{"formula": "Zn2HgSeTe2", "sg": "Imm2", "case": "[010] axis strained uniaxially by -0.5%", "xc": "DFT (r2SCAN)", "cell volume per atom [Å3/atom]": 29}
{"formula": "Ba2SrCaS4", "sg": "P2/m", "xc": "DFT (PBEsol)", "cell volume per atom [Å3/atom]": 28}